Crystal	Symmetry	Case	Theory	Result
LiBa4Pu3O12 (lithium barium plutonium oxide)	C2/m	-	DFT-r2SCAN	formation energy relative to the convex hull 0.0 meV atom⁻¹; crystal binding energy relative to isolated atoms 5.77 eV atom⁻¹; density 7.62 g cm⁻³; formation energy E_f calculated with spin–orbit coupling (SOC) -3.142 eV atom⁻¹
Sc-Fe compound ScFe12	I4/mmm	-	DFT-r2SCAN	magnetic moment on the scandium atom -0.61 μ_B
Co-Zn-Ga compound Co2ZnGa5	P42/m	-	r²SCAN+SOC	cobalt orbital moment m_orb for S ∥ c 0.016 μ_B; mL(Co) with spins along the a direction 0.019 μ_B
TiPt3Al	C2/c	-	DFT-r2SCAN	first-neighbor distance r(Pt–Al) 2.59 Å; first-neighbor distance r(Ti–Pt) 2.61 Å
Ti-Fe-Al compound TiFe4Al8	I4/mmm	-	DFT-r2SCAN	absorption cross section per unit volume of a small sphere in water from 400 to 700 nm 15 μm²/μm³; absorption cross section per unit volume of a small sphere in water from 700 to 1350 nm 5.8 μm²/μm³
HgZn2Se3 (mercury zinc selenide)	Cc	-	r²SCAN+rVV10	conduction-band density-of-states effective mass 0.082 m0; effective density of states in the conduction band at 300 K 5.9e+17 per cm³; spacing of the two lowest CBs 1.19 eV; mh* 0.68 m0; hole DOS mass mdh 1.4 m0; effective valence band density of states (300 K) 4.3e+19 per cm³
NaAt·2H2O	P-1	-	DFT-HSE06	theoretical Eg (direct) 4.04 eV; theoretical band gap in the presence of spin-orbit coupling 3.27 eV; theoretical minimum vertical band gap in the presence of SOC 3.27 eV
KPbCo2Br8 (potassium lead cobalt bromide)	R-3	-	DFT-HSE06	magnitude of the largest Co magnetic moment within atomic spheres 2.59 μ_B; magnitude of the largest Pb magnetic moment within atomic spheres 0.11 μ_B; magnitude of the largest Br magnetic moment within atomic spheres 0.10 μ_B
TaPd3Au	C2/m	-	DFT-r2SCAN	worst-axis resistivity scaling figure of merit ρ0 × λ 35.8 ×10⁻¹⁶ Ω m²
Ba-Ir-Al compound BaIr6Al12	R-3m	Mössbauer signal from 193Ir nuclei	DFT-r2SCAN	chemical isomer shift of Ir relative to iridium metal 0.71 mm/s
Ca-Ru-Ga compound Ca3RuGa3	C2/m	-	DFT-r2SCAN	450 nm reflectance 47 %; 550 nm reflectance 52 %; 633 nm reflectance 51 %; 650 nm reflectance 51 %
La5Pb3I (lanthanum lead iodide)	P63/mcm	-	DFT-r2SCAN	absorption cross section per unit volume of a small sphere in water from 400 to 700 nm 15 μm²/μm³; absorption cross section per unit volume of a small sphere in water from 700 to 1350 nm 5.4 μm²/μm³
SrPt2SnSi (strontium platinum tin silicide)	P4/nmm	-	DFT-r2SCAN	average Bader charge of Sr 1.43 e; average Bader charge of Pt -1.37 e; average Bader charge of Sn 0.38 e; average Bader charge of Si 0.93 e
LaScB2O6	R-3	-	DFT-r2SCAN	in-plane electron effective mass m*ab 6.7 m0; effective mass of electrons along the crystallographic c axis 15 m0
LaCuSnSe3	P21/m	-	r²SCAN+rVV10 shifted to the HSE06 gap	principal refractive index at 589 nm (axis close to the bc-plane normal) 3.61; nb(589 nm) 3.65; RI at 589 nm (9° from the c axis) 3.75
LaNiPdSbAs	P4/nmm	121Sb Mössbauer spectrum	DFT-r2SCAN	Sb isomer shift δ (vs. InSb) 0.15 mm/s; quadrupole coupling eQV_zz at the Sb site 8.98 mm/s; zz component of the Sb electric-field-gradient tensor in its principal axis system -20.5 ×10²¹ V/m²; η of the EFG at Sb 0.00
CaCo2Ga2B (calcium cobalt gallium boride)	P4/mmm	-	DFT-r2SCAN	Fermi-level DOS projected onto Ca 3d orbitals (per eV per Ca atom) 0.15; Fermi-level DOS projected onto Co 3d orbitals (per eV per Co atom) 0.53; Fermi-level DOS projected onto Ga 4s orbitals (per eV per Ga atom) 0.018; Fermi-level DOS projected onto Ga 4p orbitals (per eV per Ga atom) 0.19; Fermi-level DOS projected onto B 2p orbitals (per eV per B atom) 0.12
BiLa2AsO6	Cmc21	-	r²SCAN shifted to the HSE06 gap	refractive index along the a axis at 589 nm 2.16; nb(589 nm) 2.14; nc(589 nm) 2.11
4H hexagonal elemental silver	-	-	DFT-r2SCAN	450 nm reflectance 92 %; 550 nm reflectance 94 %; 633 nm reflectance 95 %; 650 nm reflectance 95 %
Cs3K2NpF9 (cesium potassium neptunium fluoride)	P-3m1	-	r²SCAN+U	theoretical bandgap 3.0 eV
RbLiTeO3·2H2O	P1	-	DFT-r2SCAN	per-atom electron population of the occupied Te(5p) states 2.0; tellurium 5p band centre (filled states only, valence band top at zero) -3.53 eV; per-atom electron population of the occupied O(2p) states 5.1; oxygen 2p band centre (filled states only, valence band top at zero) -2.63 eV
silver thioantimonite	P21/c	-	DFT-r2SCAN	second-order elastic constant C46 -3.0 GPa
C2H5O5P	P212121	-	r²SCAN+rVV10	average electron effective mass 8.60 m0
Li4PbMnO6 (lithium lead manganese oxide)	C2	-	r²SCAN+U	mh at 2° to [001] 1.9 m0; mh* along b 2.6 m0; hole mass 2° off the bc-plane normal 4.7 m0